Simulation summary

Q: What does DFT (LDA) give for NaLaHfSnO$_6$ in R3 (remark: doubtful: it includes the strain energy of another functional's geometry)?
A: The mixing energy relative to NaLaSn$_2$O$_6$ and NaLaHf$_2$O$_6$ in the R3 structure is -11.49 meV/atom.